Formula, Space group, System, Functional, Perpendicular strain ε_⊥ along the (0001) normal [%]
AlCrTiC, P-3m1, (0001) in-plane biaxial strain of +2%, DFT (PBE), -1.132
PbSi4C4Sn, P3m1, (0001) in-plane biaxial strain of +0.8%, rev-vdW-DF2, -0.106